Task: estimate the PBEsol result for the asymmetric Σ9 [1-10] tilt boundary in face-centred cubic iridium with boundary plane (111) in one grain and (-1-15) in the other (remark: not checked against measurements).
Answer: separation energy 4.45 J/m^2

Task: estimate the HSE06 result for the Σ83 (735)[11-2] symmetric tilt grain boundary in diamond-cubic Ge (remark: not checked against measurements; may depend on the cell's size).
Answer: separation energy 1.57 J/m^2

Q: What does r2SCAN give for the Σ25 (710)[001] symmetric tilt grain boundary in rock-salt TiN (remark: not checked against measurements)?
A: The separation energy is 1.42 J/m^2.

Q: What does PBEsol give for fcc-Rh(111)/H/fcc-Rh(111) with an interfacial H areal density of 3.6 nm⁻² (listed from the bottom up, close-packed rows parallel, the two leads aligned) (remark: the same calculation in r2SCAN missed its lab check; an idealized interface)?
A: The work of separation along the weakest cleavage plane is 4.43 J/m^2.

Task: estimate the PBEsol result for hcp Ru(0001) on both sides of 7 O atoms per nm² (listed from the bottom up, close-packed rows parallel) (remark: the same calculation in r2SCAN missed its lab check; an idealized interface; the parted faces rebuild; a lower structure may exist).
Answer: work of separation along the weakest cleavage plane 3.69 J/m^2

Q: What does RPBE give for the RuAl(110)/C/RuAl(110) sandwich (CsCl-type RuAl, 7.9 C atoms per nm²) (listed from the bottom up, close-packed rows parallel) (remark: the same calculation in r2SCAN missed its lab check; an idealized interface; a lower structure may exist)?
A: The work of separation along the weakest cleavage plane is 3.43 J/m^2.

Q: What does PBEsol give for the Ru2Al3(110)/F/Ru2Al3(110) sandwich (Os2Al3-type Ru2Al3, 8 F atoms per nm²) (listed from the bottom up, close-packed rows parallel) (remark: the same calculation in r2SCAN missed its lab check; an idealized interface; a lower structure may exist)?
A: The work of separation along the weakest cleavage plane is 2.55 J/m^2.

Task: estimate the r2SCAN result for a Σ25 (710)/[001] symmetric tilt boundary in fcc copper (remark: not checked against measurements; a lower structure may exist; may depend on the cell's size).
Answer: separation energy 2.86 J/m^2

Q: What does r2SCAN give for the Σ51 (117)[1-10] symmetric tilt grain boundary in rock-salt MgO (remark: not checked against measurements)?
A: The separation energy is 1.20 J/m^2.

Q: What does r2SCAN give for the Σ17 (530)[001] symmetric tilt grain boundary in bcc Nb (remark: not checked against measurements; may depend on the cell's size)?
A: The separation energy is 3.67 J/m^2.

Q: What does RPBE give for the Σ3 (112)[1-10] symmetric tilt grain boundary in bcc W (remark: not checked against measurements)?
A: The separation energy is 5.84 J/m^2.

Task: estimate the PBEsol result for the Σ33 (554)[1-10] symmetric tilt grain boundary in fcc Al (remark: not checked against measurements).
Answer: separation energy 1.64 J/m^2

Task: estimate the r2SCAN result for the Mo-terminated A15 Mo3Si(001) / 7 O atoms per nm² / Mo2Si-terminated A15 Mo3Si(001) junction (listed from the bottom up, close-packed rows parallel) (remark: this method missed its lab check; an idealized interface).
Answer: work of separation along the weakest cleavage plane 2.26 J/m^2

Q: What does r2SCAN give for a (31-42) twin boundary in hcp zirconium (remark: not checked against measurements; r2SCAN puts another bulk phase lower; may depend on the cell's size; the boundary is a wide layer)?
A: The separation energy is 2.99 J/m^2.

Task: estimate the RPBE result for the Σ67 (337)[1-10] symmetric tilt grain boundary in fluorite NiSi2 (remark: not checked against measurements; a lower structure may exist; may depend on the cell's size).
Answer: separation energy 1.57 J/m^2

Task: estimate the PBEsol result for the Ir2Si-terminated MnP-type IrSi(101) / 7.3 Cl atoms per nm² / Ir2Si-terminated MnP-type IrSi(101) junction (listed from the bottom up, close-packed rows parallel, the two leads twinned) (remark: the same calculation in r2SCAN missed its lab check; an idealized interface; the parted faces rebuild).
Answer: work of separation along the weakest cleavage plane 0.70 J/m^2